First-principles data

NH3 adsorbed on fluorinated wurtzite ZnO(10-10), with 11.9 F per nm², coverage 0.75 per nm², intact by r2SCAN+rVV10 (remark: not checked against measurements; the surface is metastable, as it has a lower form; a bond of the surface opens) -> adsorption energy, negative when adsorption is favourable -1.34 eV
OH-terminated amorphous SiO2 (4.1 OH nm⁻²), MoO2Cl2 adsorbed on a full inhibitor layer of methanesulfonic acid (bound by MeSO3H + OH* → CH3SO3* + H2O; 3.4 per nm²), less one molecule per cell,, in-plane cell area 1.45 nm², pressure of the gas 10 Pa by transition-state theory on rev-vdW-DF2//r2SCAN+rVV10 (remark: not checked against measurements; one patch of a glass that a learned potential made; the slab has a lower form; with estimated vibrations) -> log10 θeq of the intact molecule at 400 °C, neglecting reactions -8.9
vapor-phase SiCl2 insertion into a bond of MoO2Cl2 producing MoO2(SiCl3)Cl by ωB97X-D3(BJ) (remark: a species has a lower, rearranged form) -> internuclear distance R(Mo-Cl) of the ruptured bond in the reaction product 3.70 Å, Mayer bond order (MBO) of the cleaved Mo–Cl bond in the product 0.05, length of the new molybdenum–silicon bond in the reaction product 2.53 Å, BO_Mayer(Mo–Si) of the new bond in the product 0.89, length of the new silicon–chlorine bond in the reaction product 2.03 Å, BO_Mayer(Si–Cl) of the new bond in the product 1.22
the gas-phase dissociative ionization e⁻ + Ir(CO)(PMe3) → Ir(CO) + PMe3⁺ + 2 e⁻ by PBE0-D3(BJ)//ωB97X-D3(BJ) (remark: not checked against measurements) -> 0 K thermochemical limit for the reaction 10.00 eV
Ge(100)-(2×1), with one H on each dimer atom, etch step (*Ge)2(*GeH)GeF + HF(g) + HF(g) → (*Ge)2GeF2 + *GeH2 + HF(g) (HF breaking the Ge-Ge dimer bond, with a second HF as the proton's relay), 1.28 nm² cell by transition-state theory on HSE06-D3(BJ)//r2SCAN+rVV10 (remark: r2SCAN+rVV10 missed its lab check on barriers; a higher saddle may lie on the way) -> log10 k (k in s⁻¹, reaction from the adsorbed state, 25 °C) -15.6, log10 k (k in s⁻¹, reaction from the adsorbed state, 250 °C) -3.6, log10 k (k in s⁻¹, reaction from the adsorbed state, 600 °C) 2.8
the reaction MoO(OH)N* → MoON* + OH* on Mo/N-terminated β-Mo2N(001) by harmonic transition-state theory on RPBE//rev-vdW-DF2 -> base-10 logarithm of the forward reaction rate constant in s⁻¹ at 200 °C -1.9, base-10 logarithm of the forward reaction rate constant in s⁻¹ at 300 °C 0.6, base-10 logarithm of the forward reaction rate constant in s⁻¹ at 400 °C 2.3, base-10 logarithm of the per-site reverse rate constant in s⁻¹ at 300 °C and unit coverages 9.7
dimerized Si(100) (2×1) with a monolayer of Cl, one on each dimer atom, surface Si atom (bonded to Cl and Si, and to 2 O of the adsorbate; 1.3 Å below the adsorbate-free surface's top heavy atom; one of 2 alike) beside reacted RuO4 (split into Ru (on Si) and 4 × O (on Si)), 0.85 nm⁻² coverage by r2SCAN ΔSCF on r2SCAN+rVV10 geometries (remark: its lab check passed, but had no case like this; other products may be lower) -> binding energy Eb of the silicon 2p3/2 level with respect to the vacuum level of the surface without adsorbates (calibrated to one measured line) 107.87 eV, Si 2p3/2 binding energy shift relative to the substrate peak 2.95 eV, initial-state contribution to the substrate-referenced silicon 2p3/2 binding-energy shift 2.02 eV, Si 2p3/2 core-level shift from the substrate line (final-state part only) 0.93 eV
a-InGaZnO4 (low density, 5.53 g/cc), O atom (bonded to 1 In, 1 Ga and 2 Zn; 3.87 Å from the defect) at interstitial H (charge -1; as H on metal; nearest metals Zn at 1.8 Å, In at 1.9 Å, Zn at 2.5 Å, Ga at 2.8 Å and In at 3.1 Å) by HSE06 on r2SCAN geometries (remark: such values missed their lab check; a learned potential made the glass; usually not the lowest form at this charge) -> ¹⁷O quadrupolar coupling constant C_Q 2.75 MHz
wurtzite GaN with Sc on 16.7% of the cation sites, (0001) film at -2% biaxial strain, one quasi-random Ga40Sc8N48 cell by DFT-PBEsol (remark: not checked against measurements) -> low-frequency dielectric constant for E ⊥ c, clamped cell 10.30, static dielectric tensor component ε33 at fixed strain 11.74
WSi2 [I4/mmm], boron trapped by the silicon vacancy by PBEsol on rescaled r2SCAN geometries (remark: not checked against measurements) -> common logarithm of the vacancy content per matrix atom that puts half of the B in B–vacancy complexes at 100 °C -47.9, common logarithm of the vacancy content per matrix atom that puts half of the B in B–vacancy complexes at 400 °C -27.0, common logarithm of the vacancy content per matrix atom that puts half of the B in B–vacancy complexes at 800 °C -17.3
titanium-doped HfO2 in the polar Pca2_1 phase, Ti on 6.25% of cation sites, +2% biaxially strained (111) film, disorder represented by a single Hf30Ti2O64 SQS, concerted polarization flip via Pbcm as the oxygens pass between cations from one side of their plane to the other by r2SCAN+rVV10 (remark: not checked against measurements) -> polarization switching barrier 175.2 meV per formula unit, E_reversed − E_initial (dopants fixed in place) 4.1 meV per formula unit, spontaneous polarization Ps (half the switched charge along c) 73.8 μC cm⁻², Ps (⊥ film plane) 42.2 μC cm⁻²
AlB2-type TaB2 by DFT-PBEsol (remark: not checked against measurements) -> AFS (sum of spin-up and spin-down) 53.3 Å⁻², ⟨vF⟩ 9.90 ×10⁵ m/s, Fermi-level DOS per atom 0.318 states/(eV atom)